DFT results

crystal, system, method, remark, result
Mo(CH3C(CH2)(CH3)N)((CH3)3CN)(N(CH3)2)2 adsorbed on Mo(111), -, RPBE//rev-vdW-DF2, the same calculation in rev-vdW-DF2 missed its lab check, "formation energy (reference phases: Mo(s), CH4(g), NH3(g), H2(g)) 12.85 eV"
O atom adsorbed on the Ir(111) surface, -, r2SCAN+rVV10//rev-vdW-DF2, the same calculation in rev-vdW-DF2 missed its lab check, formation energy relative to H2O(g) and H2(g) 0.42 eV
Ru(cyclo[CH2CHCHCHCHCH])(cymene) adsorbed on Ru(10-15), cymene: p-cymene, r2SCAN+rVV10//rev-vdW-DF2, the same calculation in rev-vdW-DF2 missed its lab check, formation energy referenced to solid Ru and gas-phase CH4 and H2 11.58 eV
CH3N/Rh(111) adsorption system, -, r2SCAN+rVV10//rev-vdW-DF2, the same calculation in rev-vdW-DF2 missed its lab check; the slab's lower magnetic state isn't used, "formation energy E_f with respect to gaseous CH4, NH3 and H2 0.39 eV"
SiClF2 adsorbed on Si-terminated TiSi2(111) (Strukturbericht C54), -, rev-vdW-DF2, this method missed its lab check, "formation energy relative to HF(g), SiH4(g), HCl(g) and H2(g) -3.98 eV"
N on O's site in amorphous In-Ga-Zn oxide (In:Ga:Zn = 1:1:4), "at an O site originally bonded to Ga at 1.82 Å, Zn at 1.90 Å, Zn at 1.94 Å, Fermi level at the conduction band minimum, against ½N2 and ½O2", DFT-HSE06, "a learned potential made the glass; not checked against measurements, and a related check on crystals missed; a single hole may be bound too weakly; one site in one model", formation energy of the defect in the 0 charge state 4.51 eV
single F-for-O substitution in a low-density model of amorphous InGaZnO4 at 5.53 g/cm³, "O position, pre-defect bond distances (Å): 1.82 (Zn), 1.90 (Ga), 2.21 (In), 2.49 (In), EC − EF = 0, ref. ½F2 and ½O2", DFT-HSE06, a learned potential made the glass; not checked against measurements; one site in one model; includes a lasting rearrangement of the glass, formation energy of the defect in the -1 charge state 0.81 eV
CH2CH adsorbate on the Al/Ir-terminated IrAl(110) facet, -, rev-vdW-DF2, this method missed its lab check, formation energy relative to CH4(g) and H2(g) 1.68 eV
MoF on Si-terminated Mo3Si(110), -, rev-vdW-DF2, this method missed its lab check, formation energy referenced to solid Mo and gas-phase HF and H2 -0.47 eV
atomic P adsorbed on Si-terminated MnP-type RhSi(011) (axes b < a < c), -, rev-vdW-DF2, this method missed its lab check, formation energy relative to PH3(g) and H2(g) -0.87 eV
CH3CCHCCH2 on Al-terminated RuAl(100), -, optB88-vdW//rev-vdW-DF2, the same calculation in rev-vdW-DF2 missed its lab check, formation energy relative to CH4(g) and H2(g) 4.87 eV
"V_O near the a-SiO2/a-InGaZnO4 interface, model 2", "at a depth of 0.5 Å in amorphous InGaZnO4 from interface 1, with 1 In, 1 Si and 1 Zn nearest neighbors, EF = E_VBM of a-InGaZnO4, relative to molecular O2", DFT-HSE06, one site in one model; includes a wider rearrangement of the stack; not converged with the cell's size; a lower structure may be missing; not checked against measurements, "formation energy, charge state +2 -0.83 eV"
Ni(CO) adsorbed on Si-terminated NiSi2(111), -, r2SCAN+rVV10//rev-vdW-DF2, the same calculation in rev-vdW-DF2 missed its lab check, "formation energy (reference phases: Ni(s), CH4(g), H2O(g), H2(g)) 1.13 eV"
"oxygen interstitial defect in a-In-Ga-O, In/Ga = 2/1", "at a site where it rests at charge 0 as a peroxide ion, with O bonded to Ga at 2.14 Å, In at 2.24 Å, In at 2.44 Å, and O bonded to Ga at 2.05 Å, In at 2.23 Å, In at 2.40 Å, In at 2.63 Å, Fermi level at the conduction band minimum, against ½O2", DFT-HSE06, "a learned potential made the glass; not checked against measurements, and a related check on crystals missed; one site in one model", formation energy of the defect in the 0 charge state 1.30 eV; formation energy of the defect in the -2 charge state -1.11 eV